Simulation summary

transition-state theory on rev-vdW-DF2//r2SCAN+rVV10 predicts that tricarbonyl(trimethylenemethane)ruthenium adsorbed on β-Si3N4(0001) with 6.0 OH and 6.0 NH per nm² (1.50 nm² cell, gas at 10 Pa) (remark: not checked against measurements; the slab has a lower form) has a log10(equilibrium coverage) of the molecularly adsorbed species at 250 °C, as a fraction of sites and with reactions neglected of -9.4.
transition-state theory on HSE06-D3(BJ)//r2SCAN+rVV10 gives tetrakis(dimethylamido)hafnium adsorbed on a full inhibitor layer of bis(dimethylamino)dimethylsilane (bound by SiMe2(NMe2)2 + H* → SiC4H12N* + C2H7N; 2.1 per nm²) on a-SiO2 with a surface OH coverage of 4.1 per nm² (1.45 nm² supercell, gas pressure 10 Pa) (remark: not checked against measurements; one patch of a glass that a learned potential made; the slab has a lower form; with estimated vibrations) a log10(equilibrium coverage) of the molecularly adsorbed species at 250 °C, as a fraction of sites and with reactions neglected of -8.8.
transition-state theory on rev-vdW-DF2//r2SCAN+rVV10 gives trichloro(cyclopentadienyl)hafnium adsorbed on bare W(110) (1.13 nm² cell, gas at 10 Pa) (remark: this method missed its lab check on desorption; the adsorbed molecule has a nearly broken bond) a log10(equilibrium coverage) of the molecularly adsorbed species at 250 °C, as a fraction of sites and with reactions neglected of 0.0.